Relaxed structures from a DFT study of interstitial Mo in Ge4SeS3 (P-1)

They can include metastable forms and reference structures, such as a clean host or a free molecule. Learned potentials proposed many of the starting structures, and made any amorphous part.

A periodic cell (Ge32MoS24Se8), relaxed in r2SCAN+rVV10 with forces of up to 0.14 eV/Å left:
65
Lattice="2.3529 -11.3034 -0.0003 -11.5463 -0.0593 -0.0006 -3.515 2.8268 -10.6645" pbc="T T T"
Mo -3.129 -5.678 -10.63
Ge -6.823 -7.368 -9.45
Ge -5.728 1.119 -9.471
Ge -1.036 -7.475 -9.364
Ge -10.339 -4.651 -9.428
Ge -2.279 -1.787 -9.375
Ge -8.051 -1.748 -9.447
Ge -11.455 0.998 -9.38
Ge -4.657 -4.459 -9.174
S -9.2 -7.866 -9.095
S -3.391 -7.679 -9.082
S -12.778 -5.166 -9.059
S -10.44 -2.228 -9.117
S -13.838 0.552 -9.071
S -8.113 0.68 -9.111
S -6.976 -4.925 -9.017
S -4.708 -2.108 -9.008
S -5.201 0.756 -7.066
Se -6.36 -7.759 -6.958
S -9.826 -5.069 -7.019
S -10.916 0.576 -7.013
Se -0.499 -7.853 -6.871
S -4.087 -4.93 -6.857
Se -1.765 -2.174 -6.898
Se -7.615 -2.085 -6.922
Ge -9.548 -7.484 -6.723
Ge -3.89 -7.329 -6.664
Ge -10.773 -1.842 -6.738
Ge -2.797 0.944 -6.704
Ge -8.543 0.998 -6.724
Ge -1.708 -4.67 -6.642
Ge -7.487 -4.62 -6.641
Ge -5.127 -1.615 -6.639
Ge -9.751 -9.684 -4.001
Ge -4.131 -9.496 -3.958
Ge -1.918 -6.789 -4.024
Ge -7.746 -6.711 -3.97
Ge -3.04 -1.129 -3.956
Se -10.925 -6.6 -3.862
Ge -11.065 -4.016 -3.939
Ge -5.291 -3.829 -3.902
Ge -8.929 -1.056 -3.922
S -7.393 -9.134 -3.786
Se -12.041 -0.972 -3.787
Se -6.389 -0.715 -3.759
S -1.7 -9.193 -3.704
Se -5.252 -6.351 -3.697
S -8.723 -3.473 -3.67
S -2.901 -3.497 -3.586
S -2.425 -6.334 -1.652
S -9.682 -9.753 -1.563
S -4.438 -9.176 -1.621
S -8.27 -6.253 -1.597
S -5.804 -3.484 -1.561
S -9.259 -0.578 -1.557
S -3.534 -0.581 -1.585
Ge -1.193 -9.494 -1.464
S 0.158 -4.129 -1.512
Ge -7.076 -9.457 -1.38
Ge 0.822 -6.549 -1.391
Ge -2.283 -4.007 -1.253
Ge -8.217 -3.864 -1.316
Ge -5.903 -1.067 -1.258
Ge -4.71 -6.819 -1.244
Ge -11.663 -0.807 -1.234

A periodic cell (Ge72MoS54Se18), relaxed in r2SCAN+rVV10:
145
Lattice="6.8548 8.5378 -10.6638 6.9353 8.5062 10.6651 10.3842 -8.4173 -10.6642" pbc="T T T"
Ge 14.595 1.159 -17.379
Ge 14.243 -0.873 -14.61
Ge 16.488 1.877 -14.597
Ge 13.081 4.652 -14.594
Ge 18.846 4.772 -14.578
Se 13.285 2.078 -14.429
S 16.618 -0.534 -14.336
S 15.456 5.09 -14.32
S 21.222 5.132 -14.285
S 11.408 -3.358 -12.278
S 10.327 2.18 -12.259
S 12.657 4.864 -12.271
S 13.754 -0.655 -12.247
S 16.081 2.255 -12.232
S 18.354 5.088 -12.218
Ge 11.341 -0.971 -11.998
Ge 15.955 4.682 -11.96
Ge 13.699 1.801 -11.924
Ge 10.321 4.592 -11.946
Ge 18.295 7.512 -11.902
Ge 8.142 3.98 -9.459
Ge 10.47 6.818 -9.46
Ge 10.534 -7.284 -9.429
Ge 9.301 -1.68 -9.408
Ge 15.045 -1.713 -9.432
Ge 11.643 1.146 -9.363
Ge 17.427 1.125 -9.355
Ge 13.923 3.981 -9.444
Ge 19.707 3.999 -9.399
Ge 16.263 6.8 -9.365
Ge 22.053 6.84 -9.353
Ge 12.866 9.541 -9.296
Ge 12.691 -4.406 -9.137
S 9.255 0.741 -9.075
S 15.029 0.698 -9.082
S 11.539 3.569 -9.089
S 17.328 3.552 -9.069
S 8.085 6.408 -9.111
S 13.882 6.381 -9.056
S 19.663 6.421 -9.066
S 16.165 9.214 -9.055
S 21.958 9.275 -9.082
S 10.391 -4.854 -9.003
S 12.635 -2.065 -9.008
S 10.485 9.294 -9.045
S 10.994 6.409 -7.07
S 7.536 -4.974 -6.986
S 6.396 0.678 -6.999
S 12.154 0.754 -6.987
Se 8.62 3.6 -6.961
Se 14.415 3.565 -6.95
S 5.261 6.317 -7
S 16.79 6.373 -7.006
Se 9.742 -2.036 -6.896
Se 7.478 9.245 -6.942
Se 19.035 9.263 -6.943
Se 13.302 9.186 -6.801
Ge 6.515 -1.735 -6.713
Ge 8.773 1.061 -6.7
Ge 14.543 1.051 -6.712
Ge 5.396 3.902 -6.726
Ge 11.119 4.013 -6.722
Ge 16.919 3.969 -6.713
Ge 7.636 6.699 -6.732
Ge 13.374 6.662 -6.687
Ge 19.164 6.735 -6.708
Ge 15.789 9.645 -6.685
Ge 9.874 -4.563 -6.617
Ge 12.243 -1.623 -6.617
Ge 9.948 9.664 -6.632
Ge 7.33 4.575 -4.017
Ge 13.077 4.604 -3.991
Ge 15.401 7.581 -3.967
Ge 17.691 10.314 -3.978
Ge 8.438 -1.032 -3.901
Ge 14.203 -1.006 -3.929
Ge 5.224 1.705 -3.905
Ge 10.909 1.889 -3.935
Ge 16.524 1.918 -3.921
Ge 18.784 4.714 -3.947
Ge 9.644 7.532 -3.932
Ge 11.885 10.297 -3.921
Ge 14.245 13.227 -3.922
Se 5.265 -0.863 -3.813
S 7.608 2.176 -3.753
Se 15.559 5.049 -3.773
Se 10.964 -0.653 -3.729
Se 16.713 -0.602 -3.735
S 13.329 2.207 -3.698
Se 3.999 4.957 -3.744
Se 9.797 5.01 -3.718
S 17.777 7.922 -3.693
Se 8.616 10.657 -3.691
Se 14.393 10.7 -3.708
S 18.941 2.297 -3.628
S 12.015 7.889 -3.64
S 16.61 13.571 -3.632
S 2.25 -0.576 -1.621
S 13.82 -0.588 -1.567
S 10.531 2.162 -1.609
S 16.134 2.261 -1.564
S 6.801 5.041 -1.627
S 12.692 5.041 -1.609
S 9.134 7.845 -1.573
S 14.932 7.872 -1.59
S 11.482 10.706 -1.558
S 13.748 13.559 -1.564
S 8.06 -0.625 -1.544
S 5.329 1.54 -1.523
Ge 2.27 1.815 -1.451
Ge 4.493 4.493 -1.422
Ge 5.653 -0.963 -1.26
Ge 7.849 1.807 -1.328
Ge 13.702 1.845 -1.317
Ge 15.997 4.689 -1.281
Ge 12.546 7.448 -1.294
Ge 6.739 7.468 -1.322
Ge 11.361 13.132 -1.267
Ge 13.669 15.976 -1.254
Ge 10.348 4.501 -1.237
Ge 9.103 10.264 -1.21
Ge 14.895 10.287 -1.232
Mo 3.833 2.763 0.063
Ge 11.673 1.12 1.231
Ge 8.179 3.917 1.217
Ge 10.457 6.776 1.207
Ge 13.975 3.952 1.306
Ge 12.821 9.596 1.3
S 5.761 3.38 1.622
S 11.589 3.537 1.581
S 8.07 6.336 1.555
S 13.858 6.375 1.578
S 10.426 9.194 1.577
S 12.702 12.023 1.57
S 8.693 3.494 3.605
Se 5.175 6.336 3.721
Se 10.931 6.386 3.701
S 7.571 9.125 3.664
S 2.909 3.523 3.831
Se 9.811 12.021 3.756
Ge 11.058 3.864 3.947
Ge 7.697 6.716 3.933
Ge 9.954 9.481 3.948
Ge 5.284 3.838 4.032
Ge 9.663 7.401 6.668

A periodic cell (Ge32MoS24Se8, charge -2), relaxed in r2SCAN+rVV10:
65
Lattice="2.3529 -11.3034 -0.0003 -11.5463 -0.0593 -0.0006 -3.515 2.8268 -10.6645" pbc="T T T"
Ge -11.134 0.906 -9.714
Ge -8.035 -1.766 -9.618
Ge -1.067 -7.374 -9.46
Ge -2.38 -1.768 -9.471
Ge -6.757 -7.45 -9.367
Ge -10.327 -4.479 -9.361
S -10.457 -2.014 -9.389
Ge -5.686 1.051 -9.424
Ge -4.621 -4.589 -9.345
S -8.05 0.597 -9.254
S -9.105 -7.985 -9.199
S -3.448 -7.829 -9.122
S -12.724 -5.004 -9.11
S -7 -5.024 -9.08
S -4.767 -2.175 -9.106
S -13.682 0.475 -8.869
Mo -11.518 -0.565 -7.697
Se -6.315 -7.919 -6.954
Se -0.528 -7.78 -6.96
S -4.013 -5.003 -7.028
S -9.989 -4.551 -7.026
Se -1.822 -2.182 -6.982
Se -7.572 -2.142 -7.046
S -5.325 0.696 -7.05
Ge -9.468 -7.638 -6.888
Ge -9.129 0.446 -6.898
Ge -3.899 -7.433 -6.748
Ge -7.605 -4.685 -6.726
Ge -1.614 -4.694 -6.734
Ge -5.098 -1.686 -6.733
Ge -2.953 1.04 -6.584
S -11.432 1.33 -6.354
Ge -10.464 -2.108 -6.07
Ge -4.134 -9.523 -3.997
Ge -7.673 -6.804 -3.97
Ge -1.817 -6.789 -4.008
Ge -11.06 -3.888 -3.972
Ge -5.306 -3.855 -4.044
Ge -8.852 -1.16 -3.997
Ge -9.858 -9.564 -3.884
Ge -3.112 -1.069 -3.94
Se -10.849 -6.508 -3.79
Se -5.148 -6.38 -3.787
S -2.935 -3.481 -3.706
Se -12.136 -0.784 -3.71
Se -6.34 -0.739 -3.745
S -7.487 -9.188 -3.554
S -1.744 -9.176 -3.642
S -8.715 -3.519 -3.605
S -5.772 -3.534 -1.673
S -4.588 -9.181 -1.615
S -8.045 -6.395 -1.601
S -2.258 -6.313 -1.629
S -9.287 -0.662 -1.628
S -3.387 -0.7 -1.574
S -0.001 -3.466 -1.527
S 1.195 -9.166 -1.436
Ge -10.429 -6.797 -1.278
Ge -4.632 -6.764 -1.298
Ge -2.398 -3.893 -1.329
Ge -1.19 -9.598 -1.229
Ge -6.984 -9.54 -1.226
Ge -8.122 -3.957 -1.173
Ge -11.632 -1.112 -1.216
Ge -5.838 -1.148 -1.174

A periodic cell (Ge32MoS24Se8, charge -2), relaxed in r2SCAN+rVV10 with forces of up to 0.15 eV/Å left:
65
Lattice="2.3529 -11.3034 -0.0003 -11.5463 -0.0593 -0.0006 -3.515 2.8268 -10.6645" pbc="T T T"
Ge -13.831 -1.752 -9.627
Ge -6.834 -7.468 -9.425
Ge -1.129 -7.331 -9.359
Ge -4.542 -4.552 -9.382
Ge -8.022 -1.792 -9.412
Ge -11.429 0.959 -9.353
Ge -5.703 1.158 -9.368
Ge -10.4 -4.668 -9.333
S -6.966 -5.047 -9.182
S -4.645 -2.091 -9.206
S -9.196 -7.932 -9.111
S -13.826 0.625 -9.106
S -3.477 -7.752 -8.99
S -10.389 -2.234 -9.046
S -8.077 0.649 -9.05
S -12.787 -5.019 -8.842
S -9.714 -5.091 -7.09
S -4.52 -4.758 -6.966
Se -7.479 -2.217 -6.953
Se -1.724 -2.034 -7.008
S -10.898 0.615 -6.981
S -5.145 0.653 -6.99
Se -6.369 -7.837 -6.905
Se -0.565 -7.805 -6.908
Ge -5.036 -1.691 -6.86
Ge -7.209 -4.789 -6.776
Ge -9.605 -7.452 -6.729
Ge -8.54 0.957 -6.666
Ge -2.745 0.97 -6.657
Ge -3.931 -7.09 -6.6
Ge -10.785 -1.799 -6.594
Ge -1.474 -4.494 -6.385
Mo -3.569 -3.085 -5.457
Ge -11.275 -3.917 -4.251
Ge -3.236 -0.779 -4.206
Ge -9.958 -9.641 -3.984
Ge -4.163 -9.346 -3.963
Ge -7.743 -6.813 -3.96
Ge -8.676 -1.288 -4.004
Ge -2.002 -6.537 -3.902
Ge -5.397 -3.717 -3.884
Se -10.981 -6.411 -3.844
S -7.898 -3.62 -3.773
S -7.566 -9.222 -3.697
S -1.839 -9.02 -3.655
Se -5.25 -6.281 -3.724
S -2.067 -3.827 -3.697
Se -12.146 -0.806 -3.743
Se -6.273 -0.547 -3.737
S -3.456 -0.636 -1.661
S -4.658 -9.112 -1.593
S 1.109 -9.11 -1.62
S -8.061 -6.395 -1.578
S -9.153 -0.752 -1.647
S -2.302 -6.335 -1.483
S -5.522 -3.491 -1.532
S 0.292 -3.549 -1.523
Ge -7.035 -9.628 -1.361
Ge -10.492 -6.732 -1.358
Ge -7.984 -3.949 -1.374
Ge -1.274 -9.522 -1.349
Ge -2.141 -3.892 -1.298
Ge -11.494 -1.219 -1.268
Ge -4.713 -6.714 -1.213
Ge -5.735 -1.041 -1.234

A periodic cell (Ge72MoS54Se18, charge -1, atomic moments summing to 0.7 μB), relaxed in r2SCAN+rVV10:
145
Lattice="6.8548 8.5378 -10.6638 6.9353 8.5062 10.6651 10.3842 -8.4173 -10.6642" pbc="T T T"
Se 17.755 0.805 -17.717
Ge 14.562 1.064 -17.652
Ge 14.27 -0.89 -14.632
Ge 16.465 1.875 -14.634
Ge 13.124 4.78 -14.619
Ge 18.744 4.942 -14.516
Se 14.405 -3.416 -14.361
Se 13.203 2.239 -14.439
Se 18.964 2.338 -14.442
S 21.147 5.353 -14.365
S 16.642 -0.533 -14.321
S 15.497 5.099 -14.305
S 11.486 -3.335 -12.253
S 13.75 -0.565 -12.27
S 16.038 2.233 -12.257
S 12.59 5.067 -12.253
S 10.281 2.28 -12.243
S 18.339 4.923 -12.133
Ge 11.368 -0.933 -11.984
Ge 15.965 4.646 -11.952
Ge 10.198 4.701 -11.964
Ge 13.671 1.849 -11.947
Ge 12.558 7.489 -11.852
Ge 18.78 7.148 -10.98
Mo 21.331 7.17 -10.628
Ge 10.295 -7.298 -9.601
Ge 16.218 6.881 -9.58
Ge 12.789 -4.468 -9.386
Ge 9.3 -1.662 -9.381
Ge 15.051 -1.618 -9.436
Ge 13.856 4.078 -9.438
S 21.707 9.388 -9.392
Ge 17.408 1.128 -9.331
Ge 11.619 1.167 -9.335
Ge 8.243 3.875 -9.304
Ge 19.732 3.86 -9.319
Ge 10.532 6.83 -9.349
S 16.097 9.277 -9.172
S 10.405 -4.88 -9.104
S 12.69 -2.049 -9.072
S 15.012 0.793 -9.073
S 13.716 6.464 -9.081
S 10.364 9.23 -9.1
S 9.239 0.759 -9.007
S 17.337 3.52 -9.042
S 11.494 3.583 -9.036
S 19.756 6.219 -8.959
S 8.033 6.304 -8.99
S 7.578 -5.038 -7.063
S 16.788 6.419 -7.138
Se 15.56 -2.02 -6.955
S 12.157 0.755 -6.984
Se 14.384 3.674 -6.958
S 10.952 6.423 -6.978
Se 18.958 9.282 -7.046
Se 9.776 -2.076 -6.904
S 6.395 0.655 -6.932
Se 13.195 9.313 -6.927
Se 8.643 3.565 -6.83
Ge 15.729 9.62 -6.784
Ge 9.885 9.652 -6.754
Ge 9.929 -4.634 -6.735
Ge 6.542 -1.759 -6.676
Ge 12.286 -1.648 -6.673
Ge 14.53 1.146 -6.714
Ge 11.15 4.017 -6.66
Ge 16.889 4.044 -6.719
S 5.32 6.209 -6.746
Ge 13.336 6.785 -6.726
Ge 8.78 1.016 -6.625
Ge 19.074 6.813 -6.62
Ge 5.408 3.788 -6.468
Ge 7.69 6.753 -6.544
Ge 14.268 -0.837 -4.189
Ge 10.81 1.833 -3.974
Ge 16.646 1.973 -3.983
Ge 12.984 4.847 -3.988
Ge 15.397 7.657 -3.98
Ge 14.274 13.27 -3.986
Ge 8.606 -1.008 -3.924
Ge 5.075 1.841 -3.898
Ge 7.294 4.626 -3.897
Ge 18.839 4.715 -3.94
Ge 9.591 7.655 -3.893
Ge 17.623 10.397 -3.947
S 13.155 2.459 -3.765
Se 15.528 5.148 -3.78
Ge 11.769 10.533 -3.845
Se 5.214 -0.664 -3.668
Se 9.783 5.1 -3.707
S 17.775 7.993 -3.684
Se 14.326 10.756 -3.728
S 7.439 2.227 -3.607
S 18.997 2.313 -3.629
S 11.941 8.124 -3.589
S 16.63 13.617 -3.648
Se 11.024 -0.613 -3.521
S 13.949 -0.137 -1.917
S 4.555 2.184 -1.553
S 10.346 2.279 -1.598
S 16.127 2.42 -1.648
S 6.878 5.062 -1.554
S 12.609 5.215 -1.603
S 9.133 7.961 -1.552
S 14.904 7.965 -1.606
S 13.746 13.55 -1.632
S 2.21 -0.637 -1.529
S 8.08 -0.626 -1.533
S 11.33 11.088 -1.492
Ge 13.705 2.119 -1.442
Ge 11.33 13.567 -1.381
Ge 2.156 1.755 -1.264
Ge 16.049 4.787 -1.293
Ge 6.766 7.501 -1.284
Ge 12.514 7.61 -1.274
Ge 14.837 10.379 -1.261
Ge 8.98 10.47 -1.267
Ge 13.445 15.905 -1.281
Ge 7.987 1.806 -1.248
Ge 4.506 4.605 -1.206
Ge 10.248 4.694 -1.236
Ge 11.606 1.189 1.132
Ge 5.883 1.141 1.246
Ge 8.206 3.936 1.295
Ge 13.99 3.966 1.25
Ge 10.493 6.767 1.288
Ge 12.802 9.526 1.388
S 5.816 3.562 1.598
S 11.599 3.613 1.577
S 8.113 6.347 1.592
S 13.869 6.41 1.607
Ge 12.491 14.518 1.595
S 10.437 9.178 1.669
S 12.777 12.043 1.731
S 2.919 3.519 3.633
S 8.75 3.489 3.649
S 7.558 9.13 3.696
Se 10.958 6.375 3.777
Se 9.823 11.981 3.839
Ge 11.118 3.849 3.952
Ge 5.289 3.87 3.958
Ge 7.695 6.731 3.956
Ge 9.928 9.457 4.046
Ge 9.618 7.503 6.801
Se 6.399 7.85 6.914

A periodic cell (Ge32MoS24Se8, charge -1, atomic moments summing to 0.7 μB), relaxed in r2SCAN+rVV10 with forces of up to 0.15 eV/Å left:
65
Lattice="2.3529 -11.3034 -0.0003 -11.5463 -0.0593 -0.0006 -3.515 2.8268 -10.6645" pbc="T T T"
Mo -8.879 -5.806 -10.62
Ge -8.089 -1.802 -9.501
Ge -2.287 -1.731 -9.461
Ge -6.834 -7.528 -9.392
Ge -1.068 -7.363 -9.442
Ge -4.553 -4.623 -9.449
Ge -11.486 1.058 -9.444
Ge -5.706 1.053 -9.4
Ge -10.429 -4.542 -9.203
S -3.439 -7.825 -9.068
S -10.49 -2.177 -9.068
S -4.664 -2.194 -9.12
S -13.872 0.643 -9.113
S -8.086 0.611 -9.092
S -9.173 -7.78 -9.034
S -6.982 -5.139 -9.043
S -12.747 -4.973 -9.018
S -10.948 0.664 -7.055
S -4.052 -5.017 -7.031
Se -7.548 -2.197 -6.975
S -5.154 0.624 -7.035
Se -6.282 -7.875 -6.852
Se -0.589 -7.742 -6.943
S -9.839 -4.992 -6.86
Se -1.823 -2.072 -6.928
Ge -3.8 -7.415 -6.679
Ge -5.032 -1.796 -6.745
Ge -10.868 -1.715 -6.674
Ge -8.547 0.913 -6.711
Ge -2.784 1.022 -6.728
Ge -9.662 -7.383 -6.608
Ge -7.469 -4.684 -6.644
Ge -1.715 -4.595 -6.632
Ge -3.984 -9.549 -3.993
Ge -7.624 -6.733 -4.013
Ge -8.877 -1.082 -3.99
Ge -9.873 -9.477 -3.901
Ge -1.924 -6.692 -3.935
Ge -11.129 -3.851 -3.92
Ge -5.38 -3.882 -3.899
Ge -3.173 -1.047 -3.905
S -1.593 -9.11 -3.791
Se -6.331 -0.836 -3.816
Se -12.181 -0.721 -3.755
S -7.441 -9.161 -3.733
Se -5.133 -6.458 -3.746
Se -10.964 -6.379 -3.713
S -8.761 -3.452 -3.656
S -2.992 -3.453 -3.647
S -3.873 -9.673 -1.581
S -10.034 -9.174 -1.557
S -2.369 -6.299 -1.569
S -8.106 -6.241 -1.645
S -5.802 -3.623 -1.579
S -0.066 -3.447 -1.566
S -9.334 -0.609 -1.619
Ge -6.994 -9.488 -1.496
S -3.525 -0.574 -1.549
Ge -1.406 -9.439 -1.377
Ge -8.153 -3.862 -1.312
Ge -2.459 -3.906 -1.307
Ge -0.138 -1.027 -1.265
Ge -5.936 -0.847 -1.262
Ge -10.386 -6.821 -1.25
Ge -4.859 -6.591 -1.243

A periodic cell (Ge72MoS54Se18, charge -1, atomic moments summing to 0.7 μB), relaxed in r2SCAN+rVV10:
145
Lattice="6.8548 8.5378 -10.6638 6.9353 8.5062 10.6651 10.3842 -8.4173 -10.6642" pbc="T T T"
Ge 17.386 1.105 -20.027
Ge 14.553 1.197 -17.272
Ge 14.256 -0.919 -14.595
Ge 16.487 1.852 -14.585
Ge 13.061 4.73 -14.589
Ge 18.856 4.772 -14.608
S 16.624 -0.553 -14.307
Se 13.212 2.202 -14.341
S 15.434 5.095 -14.288
S 21.216 5.128 -14.318
S 18.351 5.11 -12.252
S 11.462 -3.447 -12.231
S 13.765 -0.612 -12.238
S 10.267 2.239 -12.235
S 16.078 2.26 -12.211
S 12.562 5.067 -12.236
Ge 11.375 -1.063 -11.954
Ge 10.161 4.666 -11.979
Ge 13.708 1.802 -11.861
Ge 15.966 4.682 -11.935
Ge 12.514 7.501 -11.915
Ge 18.283 7.531 -11.937
Ge 12.78 -4.54 -9.458
Ge 9.263 -1.737 -9.47
Ge 15.07 -1.668 -9.462
Ge 11.648 1.105 -9.369
Ge 17.418 1.163 -9.372
Ge 8.137 3.972 -9.447
Ge 13.928 3.977 -9.405
Ge 19.673 4.045 -9.448
Ge 10.462 6.776 -9.365
Ge 22.012 6.874 -9.417
Ge 16.263 6.812 -9.348
S 12.692 -2.11 -9.121
S 9.254 0.695 -9.089
S 15.029 0.758 -9.079
S 11.553 3.532 -9.087
S 17.305 3.585 -9.086
S 13.875 6.399 -9.053
S 19.616 6.466 -9.082
S 10.377 9.189 -9.064
S 16.181 9.243 -9.082
S 10.372 -5.045 -9.018
S 8.09 6.37 -9.037
S 21.968 9.319 -9.013
Se 9.782 -2.108 -6.955
Se 15.542 -2.054 -6.967
S 6.391 0.704 -7.011
S 12.177 0.682 -7.01
Se 8.637 3.543 -6.956
Se 20.164 3.657 -6.962
S 11.005 6.342 -7.009
S 5.208 6.367 -7.041
S 16.776 6.388 -6.992
Se 14.408 3.581 -6.913
Se 13.243 9.234 -6.947
Se 19.003 9.298 -6.917
S 7.523 -4.94 -6.84
Se 7.491 9.171 -6.813
Ge 6.492 -1.676 -6.663
Ge 12.303 -1.732 -6.749
Ge 8.773 1.026 -6.726
Ge 14.554 1.047 -6.712
Ge 11.144 3.938 -6.728
Ge 5.346 3.969 -6.724
Ge 16.924 3.972 -6.704
Ge 7.581 6.661 -6.667
Ge 13.373 6.712 -6.696
Ge 19.148 6.759 -6.707
Ge 9.977 9.613 -6.696
Ge 15.741 9.636 -6.71
Ge 9.887 -4.604 -6.619
Ge 14.254 -1.031 -3.999
Ge 7.316 4.581 -3.975
Ge 15.419 7.533 -3.957
Ge 9.634 7.554 -3.98
Ge 11.882 10.315 -3.98
Ge 14.222 13.173 -3.954
Ge 8.416 -1.037 -3.917
Ge 16.773 1.834 -3.929
Ge 5.157 1.87 -3.94
Ge 10.758 1.885 -3.941
Ge 13.058 4.697 -3.946
Ge 18.859 4.661 -3.927
Ge 17.633 10.319 -3.914
Se 10.932 -0.637 -3.752
Se 9.8 5.031 -3.764
Se 14.406 10.625 -3.791
Se 5.192 -0.676 -3.74
S 7.58 2.182 -3.688
Se 4.035 4.984 -3.723
Se 15.555 4.999 -3.689
S 12 7.916 -3.704
Se 8.616 10.67 -3.71
S 16.6 13.593 -3.666
S 13.178 2.266 -3.622
S 17.781 7.91 -3.636
S 8.046 -0.619 -1.554
S 13.795 -0.538 -1.631
S 16.893 1.676 -1.557
S 4.759 2.147 -1.632
S 10.374 2.224 -1.587
S 6.916 5.022 -1.602
S 12.594 5.134 -1.6
S 9.158 7.849 -1.608
S 14.884 7.888 -1.599
S 11.478 10.682 -1.59
S 13.789 13.414 -1.628
S 2.275 -0.627 -1.534
Ge 13.841 1.862 -1.462
Ge 2.071 1.818 -1.334
Ge 7.955 1.816 -1.31
Ge 4.565 4.489 -1.252
Ge 10.255 4.663 -1.279
Ge 6.774 7.427 -1.299
Ge 12.495 7.539 -1.342
Ge 14.809 10.326 -1.296
Ge 11.46 13.106 -1.293
Ge 15.92 4.78 -1.201
Ge 9.117 10.265 -1.235
Mo 15.412 2.751 0.074
Ge 5.884 1.088 1.234
Ge 11.702 1.174 1.258
Ge 8.194 3.922 1.302
Ge 10.459 6.795 1.256
Ge 12.803 9.626 1.287
Ge 13.881 4.024 1.497
S 5.811 3.512 1.598
S 8.084 6.345 1.575
S 13.808 6.383 1.615
S 10.416 9.22 1.593
S 12.698 12.046 1.566
S 11.561 3.608 1.662
S 2.912 3.467 3.6
S 8.696 3.509 3.667
S 7.549 9.165 3.653
Se 10.916 6.436 3.76
Ge 7.675 6.753 3.95
Ge 5.272 3.842 3.955
Ge 11.037 3.912 4.039
Ge 9.921 9.545 3.962
Ge 9.587 7.479 6.78
Se 6.402 7.681 6.839
S 8.782 10.667 6.911
Ge 6.799 7.577 9.389

A periodic cell (Ge72MoS54Se18, charge +1, atomic moments summing to 0.9 μB), relaxed in r2SCAN+rVV10:
145
Lattice="6.8548 8.5378 -10.6638 6.9353 8.5062 10.6651 10.3842 -8.4173 -10.6642" pbc="T T T"
S 15.631 -1.873 -17.569
Se 17.738 0.755 -17.591
Ge 14.379 1.298 -17.594
Mo 15.762 0.124 -15.95
Ge 13.296 4.691 -14.663
Ge 18.861 4.864 -14.605
Ge 13.932 -0.846 -14.495
Ge 16.358 2.097 -14.481
Se 14.267 -3.335 -14.387
Se 18.847 2.34 -14.394
S 15.728 4.514 -14.431
Se 13.2 2.219 -14.341
S 21.248 5.132 -14.341
S 10.352 2.153 -12.292
S 12.676 5.024 -12.303
S 11.432 -3.483 -12.227
S 18.395 5.14 -12.24
S 13.907 -0.615 -12.141
S 16.113 2.123 -12.144
Ge 11.467 -1.06 -11.974
Ge 10.283 4.578 -12.034
Ge 16.031 4.599 -11.997
Ge 12.535 7.403 -11.886
Ge 18.243 7.56 -11.942
Ge 13.725 1.789 -11.796
Ge 10.423 -7.329 -9.465
Ge 12.809 -4.55 -9.366
Ge 9.325 -1.714 -9.409
Ge 15.119 -1.696 -9.383
Ge 11.663 1.11 -9.358
Ge 8.116 3.938 -9.43
Ge 13.923 3.966 -9.424
Ge 19.709 4.026 -9.41
Ge 10.49 6.79 -9.373
Ge 16.251 6.807 -9.368
Ge 17.454 1.141 -9.325
Ge 22.007 6.903 -9.349
S 21.837 9.321 -9.202
S 10.398 -4.935 -9.101
S 12.726 -2.122 -9.112
S 9.277 0.706 -9.057
S 11.553 3.529 -9.108
S 17.332 3.571 -9.097
S 8.097 6.361 -9.127
S 13.864 6.39 -9.072
S 19.643 6.468 -9.096
S 16.055 9.237 -9.135
S 15.059 0.732 -9.04
S 10.289 9.198 -9.025
S 7.482 -4.898 -7.106
Se 18.894 9.346 -7.052
S 6.382 0.718 -7.022
S 12.17 0.697 -7.017
S 10.997 6.34 -7.021
S 16.778 6.415 -7.021
Se 9.779 -2.107 -6.936
Se 15.552 -2.047 -6.891
Se 8.627 3.563 -6.947
Se 14.396 3.6 -6.949
Se 20.147 3.682 -6.908
Se 13.175 9.246 -6.947
Ge 9.886 -4.626 -6.758
Ge 6.526 -1.695 -6.759
Ge 7.681 6.651 -6.798
Ge 19.14 6.806 -6.759
Ge 12.302 -1.715 -6.745
Ge 8.749 1.055 -6.722
Ge 14.534 1.073 -6.686
Ge 11.143 3.935 -6.735
Ge 16.909 4.005 -6.731
Ge 13.346 6.718 -6.733
Ge 15.691 9.647 -6.746
Ge 5.321 4.028 -6.596
Ge 9.917 9.638 -6.626
Ge 14.199 -0.995 -3.972
Ge 5.2 1.775 -4.014
Ge 16.587 1.927 -3.99
Ge 10.819 1.953 -3.969
Ge 12.978 4.635 -3.959
Ge 14.896 7.657 -3.95
Ge 17.743 10.126 -3.982
Ge 11.972 10.167 -3.995
Ge 14.251 13.248 -3.959
Ge 8.256 -0.603 -3.922
Ge 18.735 4.632 -3.93
Ge 7.128 4.826 -3.887
Ge 9.318 7.608 -3.918
Se 10.809 -0.549 -3.764
Se 9.661 5.091 -3.762
Se 15.431 5.164 -3.766
S 18.419 7.756 -3.752
Se 5.131 -0.723 -3.724
Se 16.693 -0.588 -3.75
S 7.606 1.835 -3.694
S 13.199 2.239 -3.696
S 18.972 2.231 -3.682
S 6.86 7.317 -3.743
S 12.406 7.784 -3.685
Se 14.408 10.749 -3.722
S 16.633 13.556 -3.691
S 4.569 2.181 -1.659
S 2.246 -0.674 -1.58
S 13.762 -0.58 -1.614
S 10.328 2.251 -1.589
S 16.081 2.275 -1.64
S 12.588 5.042 -1.576
S 15.089 7.888 -1.561
S 11.449 10.695 -1.639
S 13.758 13.552 -1.604
S 8.063 -0.777 -1.524
S 6.85 4.889 -1.489
S 9.281 7.882 -1.52
Ge 13.687 1.847 -1.355
Ge 2.174 1.75 -1.348
Ge 7.968 1.691 -1.283
Ge 10.191 4.682 -1.276
Ge 15.973 4.693 -1.285
Ge 12.641 7.467 -1.284
Ge 11.369 13.124 -1.343
Ge 13.659 15.965 -1.264
Ge 4.452 4.552 -1.222
Ge 6.876 7.34 -1.247
Ge 9.107 10.303 -1.222
Ge 14.928 10.295 -1.226
Ge 11.538 1.218 1.112
Ge 5.797 1.123 1.24
Ge 13.883 4.034 1.188
Ge 8.171 3.926 1.298
Ge 10.47 6.816 1.257
Ge 12.759 9.712 1.306
S 13.86 6.436 1.522
S 5.772 3.531 1.622
S 11.501 3.63 1.565
S 8.087 6.357 1.561
S 10.394 9.254 1.627
S 12.675 12.129 1.657
S 8.689 3.517 3.649
S 2.914 3.489 3.673
Se 10.939 6.432 3.735
S 7.553 9.17 3.694
Ge 11.056 3.901 3.946
Ge 7.692 6.757 3.947
Ge 5.292 3.84 3.99
Ge 9.922 9.563 3.996
Ge 9.579 7.426 6.724
